Computed values

Ag2PdSn [P4/nmm, tetragonal] | DFT (PBE) (remark: doubtful: it includes the strain energy of another functional's geometry) | E_f: -0.16 eV per atom
Lu3Pt2NiBi3 [Imm2, orthorhombic] | PET-OMat-S (machine-learned potential) | E_f: -0.85 eV per atom
Pb2SSe [R-3m] | DFT (PBE) | E_f: -0.55 eV per atom
Ca3Zr2O7 [I4/mmm, tetragonal] | DFT (PBEsol) (remark: doubtful: it includes the strain energy of another functional's geometry) | E_f: -3.20 eV per atom
rock-salt CdS [Fm-3m] | DFT (r2SCAN) | E_f: -0.71 eV per atom [experimental value: CdS (ZnS type): formation enthalpy = -162 kJ/mol]
Rb2Se5 [P212121, orthorhombic] | DFT (r2SCAN) (remark: doubtful: it includes the strain energy of another functional's geometry) | E_f: -0.70 eV per atom
Ti2Fe4GeC [R-3m, rhombohedral] | DFT (PBE) (remark: doubtful: it includes the strain energy of another functional's geometry) | E_f: 0.12 eV per atom
YSc2N3 [P2/m] | PET-OMAD-S (machine-learned potential) | E_f: -1.96 eV per atom
BeZn3S4 [P3m1] | PBEsol+D3(BJ) | E_f: -0.92 eV per atom
ordered Sn0.75Si1.25C [P3m1, trigonal] | DFT (PBEsol) | E_f: 0.51 eV per atom
InPS3 [Immm, orthorhombic] | DFT (PBE) | E_f: -0.25 eV per atom
ordered Sn0.5Si0.5C [P63mc, hexagonal] | SevenNet-l3i5 (machine-learned potential) | E_f: 0.41 eV per atom
ordered AlP0.5As0.5 [F-43m, cubic] | DFT (r2SCAN) (remark: doubtful: it includes the strain energy of another functional's geometry) | E_f: -0.69 eV per atom
Mn4Ir7P6 [I4/mmm, tetragonal] | DFT (PBE) | E_f: -0.34 eV per atom
WSn2ReS8 [P3m1] | DFT-LDA (remark: doubtful: it includes the strain energy of another functional's geometry) | E_f: -0.41 eV per atom
Ga6O [R-3m, rhombohedral] | DFT (r2SCAN) | E_f: -0.38 eV per atom
SnPb3C2Ge2 [P3m1, trigonal] | DFT (PBE) | E_f: 0.92 eV per atom
InGaAlP3 [Cm, monoclinic] | SevenNet-0 (machine-learned potential) | E_f: -0.43 eV per atom
Ge2SbGaSe5 [P3m1, trigonal] | PET-OMat-S (machine-learned potential) (remark: doubtful: it includes the strain energy of another functional's geometry) | E_f: -0.27 eV per atom
ordered Sn0.5Si0.5O2 [C2, monoclinic] | DFT (PBE) | E_f: -2.04 eV per atom
WTa3Se4Te4 [P3m1] | DFT-LDA (remark: doubtful: it includes the strain energy of another functional's geometry) | E_f: -0.43 eV per atom
NaZrS2 [R3m, rhombohedral] | DFT (PBEsol) (remark: doubtful: it includes the strain energy of another functional's geometry) | E_f: -1.56 eV per atom
rutile TaO2 [P42/mnm, tetragonal] | DFT (r2SCAN) (remark: doubtful: it includes the strain energy of another functional's geometry) | E_f: -2.83 eV per atom
TaWMo2P4 [P-6m2, hexagonal] | DFT (r2SCAN) (remark: doubtful: it includes the strain energy of another functional's geometry) | E_f: -0.10 eV per atom
MnFe2 [P-3m1, trigonal] | DFT-LDA (remark: doubtful: it includes the strain energy of another functional's geometry) | E_f: 0.13 eV per atom
VTi3Si8 [Pmm2, orthorhombic] | DFT (PBE) (remark: doubtful: it includes the strain energy of another functional's geometry) | E_f: -0.48 eV per atom
ZrTi4N5 [I4/mmm] | DFT (r2SCAN) (remark: doubtful: it includes the strain energy of another functional's geometry) | E_f: -1.92 eV per atom
NbPt2SeTe5 [P3m1] | DFT (PBE) (remark: doubtful: it includes the strain energy of another functional's geometry) | E_f: -0.33 eV per atom
ScLu2AlO6 [R3, rhombohedral] | SevenNet-0 (machine-learned potential) | E_f: -3.47 eV per atom
Pb2Ge2Se2TeS [P4/mmm, tetragonal] | PET-MAD-S 1.6 (machine-learned potential) | E_f: -0.27 eV per atom
Ga3AlB2N6 [P3m1] | rev-vdW-DF2 | E_f: -0.16 eV per atom
GeS [P63/mmc, hexagonal] | rVV10 | E_f: -0.30 eV per atom [experimental value: GeS (Pnma): formation enthalpy = -69 kJ/mol (298 K)]